Simulation summary

(2×1)-reconstructed Si0.5Ge0.5(100) surface with each dimer atom terminated by one hydrogen atom, etch step (*Si)2GeH2 → the surface without it + GeH2(g) (GeH2 leaving; once the site has reacted with 1 H2), at the Ge that starts bonded to H at 1.53, H at 1.54, Si at 2.39 and Si at 2.40 Å, whose 2.40 Å bond breaks, whose 2.39 Å bond breaks, 1.22 nm² cell; HSE06-D3(BJ)//r2SCAN+rVV10 with a ωB97M-V cluster correction (remark: r2SCAN+rVV10 missed its lab check on barriers; no saddle was found; one random arrangement of the alloy); ΔE‡: 4.46 eV
HCHO* → CH2* + O* on Ru(0001) with 0.6 p-cymene molecules per nm² preadsorbed, 1.59 nm² cell, cymene: p-cymene; harmonic transition-state theory on RPBE//rev-vdW-DF2; base-10 logarithm of the forward reaction rate constant in s⁻¹ at 200 °C: 4.2; base-10 logarithm of the forward reaction rate constant in s⁻¹ at 300 °C: 5.8; base-10 logarithm of the forward reaction rate constant in s⁻¹ at 400 °C: 7.0; log10 kb (s⁻¹ per site, unit coverages) at 300 °C: -4.2
TiAl [P4/mmm], one Cl atom captured by the Al monovacancy; r²SCAN (remark: not checked against measurements; run without spin, though r2SCAN would give the crystal moments); log₁₀ cv for 50% Cl trapping at 100 °C (cv in vacancies per host atom): -47.6; log₁₀ cv for 50% Cl trapping at 400 °C (cv in vacancies per host atom): -26.8; log₁₀ cv for 50% Cl trapping at 800 °C (cv in vacancies per host atom): -17.1
baddeleyite (ZrO2), complex of zirconium-site niobium and oxygen-site nitrogen, charge -1, spin 1/2, on the O site with 4 Zr at a mean 2.21 Å, about C1 symmetry, nucleus: Nb with 6 O at 2.03 to 2.28 Å and 1 N at 2.04 Å, part of the defect and with the most spin; DD-PBE0 on HSE06 geometries (remark: transition-metal guests' couplings missed their lab check; the orbital term is left out, and may be large); dipolar ⁹³Nb hyperfine coupling T (A∥ = A_iso + 2T): -94.0 MHz
HfO2(-111) (monoclinic, fluorinated, F coverage 18.3 nm⁻²), C atom (bonded to H, 2 C and Zr; one of 5 alike) of intact adsorbed ZrCp(NMe2)3, coverage 0.76 × 10¹⁴ cm⁻²; r2SCAN ΔSCF on r2SCAN+rVV10 geometries (remark: its lab check passed, but had no case like this; the surface is metastable, as it has a lower form; partly dissociated, with a bond stretched by over 18%; a bond of the surface opens); binding energy Eb of the carbon 1s level with respect to the vacuum level of the surface without adsorbates (calibrated to one measured line): 291.11 eV
SrZrO3 perovskite (1 Al replacing Zr, 1 H interstitial, 8-f.u. cell), most stable configuration found, fully relaxed, P1 symmetry, pseudocubic a ≤ b ≤ c; PBEsol (remark: not checked against measurements; includes local shifts around the defects); average polar displacement of Zr along a: 0.014 Å; mean Zr polar displacement along the b axis: 0.004 Å; c component of the average Zr polar displacement: 0.005 Å
sapphire (Al2O3), complex of aluminum-site magnesium and aluminum-site germanium, charge -1, spin 1/2, about C3 symmetry, nucleus: O with 3 Al at 1.82 to 1.94 Å and 1 Ge at 2.04 Å, 2.04 Å from the atom with the most spin, mean of 3 alike; r2SCAN on HSE06 geometries (remark: this charge is never the stable one; in a test radical the isotropic part was over 25% off the all-electron value); isotropic ¹⁷O HFCC: -138 MHz; A_dip(¹⁷O) (A∥ = A_iso + 2A_dip): -19.8 MHz
amorphous In-Ga-Zn oxide (In:Ga:Zn = 1:4:1), O atom (of a hydroxyl; neighbours Ga at 1.93 Å (which has 4 O), Ga at 1.98 Å (5 O); H at 1.003 Å; 1.0 Å from the defect) at interstitial H (charge +1; as a hydroxyl; nearest metals Ga at 2.3 Å, Ga at 2.4 Å, Ga at 2.7 Å, Ga at 3.0 Å and Ga at 3.0 Å); LAK with a full core hole on r2SCAN geometries (remark: such values missed their lab check; a learned potential made the glass); change in oxygen K-edge X-ray absorption onset energy from that of the same atom without the defect: 1.69 eV; O K-edge XANES centroid shift (same atom, with defect minus without): 0.91 eV
(CH3)2NNH2 adsorbed at Ir(111) with 2.5 nm⁻² of pre-adsorbed Me-amd, 1.61 nm² cell, Me-amd: N,N'-dimethylacetamidinate; rev-vdW-DF2; total net Bader charge summed over the adsorbate atoms: 0.22 e; adsorption-induced work function shift Δφ: -0.36 eV; harmonic ν_max of the adsorbate: 3314 cm^-1
amorphous oxide with a metal composition of In:Ga:Zn = 1:2:1, O atom (bonded to 2 In and 2 Zn; 2.98 Å from the defect) at an O vacancy holding two H (charge +2; as one H on metal and a hydroxyl; the missing O was bonded to 2 Ga and 1 Zn; nearest metals Ga at 1.7 Å, Zn at 2.1 Å, Ga at 2.9 Å, Ga at 3.1 Å and Zn at 3.3 Å); r²SCAN (remark: not checked against measurements; a learned potential made the glass; includes a lasting rearrangement of the glass; without the cell's charged background, about 0.2 eV higher per unit of positive charge; with the core hole its sign may differ); initial-state O 1s core-level shift (CLS) from the mean O binding energy in the defect-free film: -0.01 eV; initial-state oxygen 1s core-electron binding energy minus that of the same atom without the defect: 0.18 eV
clean C54-TiSi2(001), C atom (bonded to 3 H and N, and to Ti of the surface; one of 2 alike) of intact adsorbed Ta(NMe2)5, coverage 0.64 × 10¹⁴ cm⁻²; PBEsol ΔSCF on r2SCAN+rVV10 geometries (remark: not checked against measurements; the thin slab distorts; the surface is metastable, as it has a lower form; at best metastable, as a reacted form is lower); C 1s XPS chemical shift vs. C bonded to 3 H and N in gas-phase Ta[N(CH3)2]5 (adsorbate-free surface work function added): -1.03 eV
clean AlN(10-10) surface, ordered monolayer of the carboxylic acid C8H8O2 (R-COOH → RCOO* + H*, R = benzyl, H* on a surface anion), molecules packed at 4.32 per nm², 2 to a cell; optB88-vdW on rev-vdW-DF2 geometries (remark: not checked against measurements); monolayer formation energy per molecule from the uncoated substrate and the vapor (negative values favorable): -4.65 eV
Ta-site Ga in amorphous TaC, site average; RPBE on r2SCAN geometries (remark: not checked against measurements; a learned potential made the glass; some hops differ from the host atom's; some hops don't start from their lowest state; sites were chosen for an easy hop of the host's atom); binding energy to a neighboring Ta vacancy (positive = attractive): 0.65 eV
reconstructed amorphous Si3N4 with NH2 and NH, plus 6.9 HF per nm², recoil ejection of SiF2 from the surface, 14.59 eV kick of the SiF2 group as a whole away from the surface along its normal, attached through 2 Si-N bonds, Si 3.41 Å below the topmost atom, 1.16 nm² cell at 0 K, one trajectory, fragment = kicked atoms with any co-departing ligands, minus dropped ones; r2SCAN molecular dynamics (remark: a learned potential made the glass); surface-ward force on the departing fragment at 8.26 fs: 7.24 eV/Å; surface-ward force on the departing fragment at 17.06 fs: 7.91 eV/Å; surface-ward force on the departing fragment at 29.06 fs: 6.93 eV/Å; surface-ward force on the departing fragment at 47.06 fs: 5.17 eV/Å; surface-ward force on the departing fragment at 79.44 fs: 0.41 eV/Å; surface-ward force on the departing fragment at 120.56 fs: -0.30 eV/Å
bare Au(111), ordered monolayer of the carboxylic acid C12H24O3 (R-COOH → RCOO* + ½ H2, R = 11-hydroxyundecyl), 3.92 molecules per nm², 2 per cell; rev-vdW-DF2 (remark: not checked against measurements; without the herringbone reconstruction); monolayer formation energy per molecule from the uncoated substrate and the vapor (negative values favorable): -0.73 eV; areal reaction energy ΔE/A (uncoated surface and gas as reference, ΔE < 0 favorable): -2.9 eV/nm²; work function of the unfunctionalized surface: 5.49 eV
monoclinic HfO2(010) between Mo(110) electrodes with 5.6 more O per nm², interstitial H (4.1 Å into the monoclinic HfO2(010) from the electrode's outer plane; nearest its centre are H at 0.0 Å, Hf at 2.1 Å and Hf at 2.2 Å) in a stack; PBEsol on r2SCAN geometries (remark: atoms' shifts narrowly missed their lab check; one small model of the interface; includes a wider rearrangement of the stack; atoms move off their sites); Hf 4f ΔBE due to the defect (initial state, single atom, r = 2.1 Å from the defect centre): 0.15 eV; defect-induced Hf 4f core-level binding energy shift (initial-state approximation, single atom at 2.2 Å from the defect centre, lower-valued of 2 groups there): -0.54 eV; initial-state Hf 4f BE shift due to the defect for the atom with the higher of 2 distinct values 2.2 Å from its center: 0.08 eV; O 1s ΔBE due to the defect (initial state, single atom, r = 2.4 Å from the defect centre): 0.26 eV; defect-induced O 1s core-level binding energy shift (initial-state approximation, single atom at 2.5 Å from the defect centre, lower-valued of 2 groups there): -0.35 eV; initial-state O 1s BE shift due to the defect for the atom with the higher of 2 distinct values 2.5 Å from its center: 0.01 eV
GaN(10-10) surface with each top-layer Ga capped by one NH2 and each top-layer N by one H, band of the wag of NH2 bonded to Ga (4 modes per cell) at the reacting site before the step N-H* + HfCl4 → N-HfCl3* + HCl, cell area 1.0 nm²; r2SCAN+rVV10 (remark: not checked against measurements); IR intensity per cell from the dynamic dipole normal to the surface: 18 km/mol
interstitial H near the interface of SiO2 on the polar faces of 4H-SiC (model 3), 1.2 Å into the amorphous SiO2 from interface 1, the Si face, (0001), of 4H-SiC against SiO2, bonded to 1 C at charge +1, bonded to 1 Si at charge -1; r²SCAN (remark: one site in one model; shallow levels aren't counted); equilibrium charge state for EF = E_VBM of 4H-SiC: 1 e; equilibrium charge state at EF = EC in 4H-SiC: -1 e
rhombohedral Bi2Te3, tellurium-site selenium, Wyckoff site 3a, coordination number 6 with Bi ligands, mean distance 3.27 Å, each chemical potential equal to the energy per atom of the pure element; rev-vdW-DF2 with HSE06 band edges (remark: not checked against measurements); formation energy for EF in the middle of the band gap: -0.24 eV; favoured charge state with the Fermi energy at the middle of the band gap: 0.00 e
insertion reaction WBr5 + SiCl2 → W(SiBrCl2)Br4 in the gas phase; r2SCAN-D4//ωB97X-D3(BJ) (remark: the same calculation in ωB97M-V missed its lab check on transition metals' reaction enthalpies; strong spin-orbit coupling is left out; the bond is only partly broken in the product); ΔH_rxn at 298 K: -160.6 kJ/mol
amorphous Ga-Zn oxide (Ga:Zn = 1:2), O atom (bonded to 3 Ga; 2.68 Å from the defect) at an O vacancy holding one H (charge -1; as H on metal; the missing O was bonded to 1 Ga and 3 Zn; nearest metals Zn at 1.8 Å, Zn at 1.9 Å, Zn at 1.9 Å, Ga at 2.3 Å and Zn at 3.2 Å); r²SCAN (remark: not checked against measurements; a learned potential made the glass; metals trap two of the electrons, and in HSE06 such forms are almost never as stable as charge +1; without the cell's charged background, about 0.2 eV higher per unit of positive charge; with the core hole its sign may differ); initial-state O 1s core-level shift (CLS) from the mean O binding energy in the defect-free film: 0.66 eV; initial-state oxygen 1s core-electron binding energy minus that of the same atom without the defect: -0.25 eV
a-InGaZnO4 at a low density of 5.53 g/cm³, O atom (neighbours Zn at 1.94 Å (which has 4 O), Zn at 1.97 Å (2 O), Ga at 1.97 Å (4 O), In at 2.15 Å (5 O); 3.28 Å from the defect) at an O vacancy holding one H (charge 0; as H on metal; the missing O was bonded to 1 In and 2 Zn; nearest metals Zn at 1.5 Å, Zn at 2.2 Å, In at 2.3 Å, Ga at 3.0 Å and Zn at 3.4 Å); LAK on r2SCAN geometries (remark: not checked against measurements; a learned potential made the glass; it may ionize in a larger cell; this form is never the stable one in HSE06); ¹⁷O isotropic hfcc: -34.6 MHz; smallest-magnitude ¹⁷O A-tensor principal component: -27.5 MHz; principal ¹⁷O hyperfine coupling constant of intermediate magnitude: -27.8 MHz; ¹⁷O hyperfine coupling Azz (largest-magnitude principal value): -48.6 MHz
Nb_W in WSi2(112) (tetragonal, Si-terminated, site depth 3.1 Å); rev-vdW-DF2; height of the niobium atom over the uppermost atoms of the pristine surface: -3.09 Å; off-site relaxation distance of niobium: 0.05 Å; minimum Nb–Si interatomic distance: 2.64 Å; minimum Nb–W interatomic distance: 3.17 Å; Bader charge of the niobium atom: 0.72 e; maximum host-atom displacement: 0.31 Å
amorphous oxide with a metal composition of In:Ga:Zn = 1:3:2, O atom (bonded to 1 In and 2 Ga at 1.84 to 2.10 Å), quenched sample no. 8, free of defects; HSE06 on r2SCAN geometries (remark: such values missed their lab check; a learned potential made the glass); ¹⁷O QCC (C_Q): 5.73 MHz
(110) surface of RuAl with 1.0 terrace Br per nm², etch step *Ru + *Br → RuBr(g) (the Ru is an adatom, and takes Br from the terrace), 1.00 nm² surface cell; transition-state theory on rev-vdW-DF2//r2SCAN+rVV10 (remark: not checked against measurements; its electronic state is in doubt; r2SCAN+rVV10's magnetism here may be an artefact; the products lie above the transition state); log10 of the rate constant for crossing the barrier (in s⁻¹) at 25 °C: 9.6; log10 of the rate constant for crossing the barrier (in s⁻¹) at 250 °C: 10.8; log10 of the rate constant for crossing the barrier (in s⁻¹) at 600 °C: 11.5
amorphous oxide with a metal composition of In:Ga:Zn = 3:2:1, Zn atom (bonded to 5 O; 2.67 Å from the defect) at an O vacancy (charge 0; the missing O was bonded to 1 In, 1 Ga and 1 Zn; nearest metals In at 1.8 Å, Ga at 2.5 Å, Zn at 2.6 Å, Zn at 2.7 Å and In at 3.3 Å); r²SCAN (remark: not checked against measurements; a learned potential made the glass; it may ionize in a larger cell; with the core hole its sign may differ); initial-state Zn 1s core-level shift (CLS) from the mean Zn binding energy in the defect-free film: 0.34 eV; initial-state zinc 1s core-electron binding energy minus that of the same atom without the defect: 0.13 eV
amorphous Ga-Zn oxide (Ga:Zn = 1:1), O atom (neighbours Ga at 1.81 Å (which has 4 O), Ga at 1.84 Å (4 O), Zn at 2.11 Å (4 O); 3.52 Å from the defect) at an O vacancy (charge +2; the missing O was bonded to 2 Ga and 1 Zn; nearest metals Zn at 2.5 Å, Ga at 2.9 Å, Ga at 2.9 Å, Zn at 2.9 Å and Ga at 3.1 Å), 1 eV broadening, energy scale calibrated to ZnO's measured peak; r2SCAN with a full core hole (remark: not checked against measurements; a learned potential made the glass; includes a lasting rearrangement of the glass); O K-edge absorption intensity at the top of peak 1 of 3 (as a cross section): 1.11 Mb; oxygen K-edge photoabsorption cross section at peak 2 of 3: 0.78 Mb; O K-edge absorption cross section at the 3rd of 3 peaks: 0.50 Mb
fivefold site of ScF3(100), reaction Sc(NH2)2* + F* → Sc vacancy + ScF(NH2)2(g) at a top Sc atom (originally bonded to 5 F), 1.62 nm² surface cell; HSE06-D3(BJ)//r2SCAN+rVV10 (remark: not checked against measurements; includes a rearrangement of the surface; the vacancy's form may be peculiar to r2SCAN+rVV10); desorption energy (E_des) of the etch product: 6.20 eV
interstitial H near the interface of pseudomorphic Al0.5Ga0.5N on GaN(0001), 0.1 Å into the Al0.5Ga0.5N from interface 2, the N face, (000-1), of GaN against Al0.5Ga0.5N, bonded to 1 Ga + 1 N at charge +1, bonded to 2 Al + 1 Ga at charge -1; TASK (remark: one site in one model; the same calculation in HSE06 missed its lab check); effective Hubbard correlation energy U of the defect at charge 0: -2.07 eV
a bilayer of GaSe-type GaInS2 (S-In-Ga-S from the bottom) on PtSe2 midway between AbC AbbA and AbC BccB stacking, sites lettered from the bottom, anions in capitals, strained to a common lattice; optB86b-vdW (remark: not checked against measurements; sensitive to the choice of valence shells); energy relative to AbC AbbA stacking: 19.70 meV per unit cell; vertical separation between the closest atomic planes of neighboring layers: 3.108 Å
Q³ α-cristobalite SiO2(101) surface (4.9 SiOH nm⁻²), band of the Mo-O stretch of O bonded to Mo and Si (mixed with the Si-O stretch of O bonded to Mo and Si; one mode per cell) at the reacting site before the step O-MoCl4* + AlEt3 → O-MoEtCl3* + AlEt2Cl (earlier: MoCl5 binds at O-H and loses Cl as HCl), cell area 1.6 nm²; PBEsol (remark: not checked against measurements); IR intensity per cell from the dynamic dipole normal to the surface: 380 km/mol
4H-SiC [P63mc], P on C's site next to interstitial C, on the hexagonal site of C, net spin 1 μB at charge 0 and 0 μB at charge -1; HISS (remark: such barriers missed their lab check, and real ones can be far lower); classical electron-capture energy barrier from the crossing of the configuration-coordinate curves, initial charge 0: 0.26 eV; Marcus-theory energy barrier to electron capture, initial charge 0: 0.14 eV